Calculated properties

Calculations on a neutral Te-on-Se antisite (site 1 of 2) in a sheet of Ga6Se3Te2S (36 atoms/cell) with PBE0@PBE (remark: doubtful) yield an IP of 6.44 eV.
With r2SCAN, we obtain for Ga-site Cd in Ga2CuInO4 (space group P-6m2) (substitution level 1/8) (remark: doubtful) a net spin magnetic moment per cell of 0.005 μB and a max. atomic spin moment ms of 0.000 μB.
Calculations on the NbTiS4 (100) surface (space group Cmmm) (12.5 Å slab) with PBEsol yield a work function φ of 5.35 eV.
Calculations on Zn4TeSe2S (space group P-42m) with PBEsol (remark: doubtful) yield an average ε∞ of 7.675 and a direction-averaged n(0) of 2.770.
Calculations on an isolated sheet of Sn2TaHfS8 (space group P2/m) (1 layer thick) with rev-vdW-DF2 yield a DOS near EF (about ±0.2 eV) of 0.143 states/eV per atom.
Calculations on a neutral Al-site vacancy (8-fold site) in Al6NiCoRu4 (space group Cmmm) (relative to the pure elements, supercell of 36 atoms) with PBEsol yield a formation energy E_f of 4.28 eV.
Calculations on the β-V2Zn2O7 (110) surface (15.1 Å slab) with HSE06 yield an IP of 8.52 eV.
Calculations on an isolated sheet of CdP2SnS6 (space group R-3) (3 ML) with PBE+D2 (remark: doubtful: it includes the strain energy of another functional's geometry) yield a cleavage energy Ecl of 0.17 J/m².